Q: What does r²SCAN give for B1 Cs1 Na2 P2 (space group I4/mmm, No. 139)?
A: The V/N is 27.4 Å^3/atom.

Q: What does r²SCAN give for GdRhSnH2 (space group P63/mmc)?
A: The formation energy per atom is -0.64 eV/atom.

Q: What does r²SCAN give for Ca2 Ir1 N2 (space group I4/mmm, No. 139)?
A: The crystallographic density Dx is 6.21 g/cm^3.

Q: What does r2SCAN+U give for Cr7 O12 (space group P1, No. 1)?
A: The formation energy per atom is -2.16 eV/atom.